Calculations on the band of the N-C stretch of CH2 bonded to C and N (mixed with the C-C stretch of CH3 bonded to C; the 3rd highest in wavenumber of 4 such; 2 modes per cell) at the reacting site after the step Hf(NEtMe)4 → Hf(NEtMe)3* + NEtMe* on bare β-Si3N4(0001) (1.5 nm² cell) with r2SCAN+rVV10 (remark: the product may have lower forms) yield a mean length of the stretching bonds of 1.471 Å, a Cartesian force constant between the bond's two atoms (along the bond) of 16.4 eV/Å² and a share of the named motion in the band of 34 %.

With PBEsol on HSE06 geometries, we obtain for Pd on Al's site in alpha-Al2O3 (space group R-3c) (charge 0, spin 1/2, about C1 symmetry, nucleus: O with 3 Al at 1.80 to 1.92 Å and 1 Pd at 2.10 Å, 2.1 Å from the atom with the most spin) an isotropic ¹⁷O hyperfine coupling a of -71.9 MHz, an axial ¹⁷O hyperfine coupling b (A∥ = a + 2b) of -24.4 MHz, a quadrupole coupling eQVzz/h of ¹⁷O of 2.46 MHz and a net spin on the atom (in its Voronoi cell) of 0.146 electrons.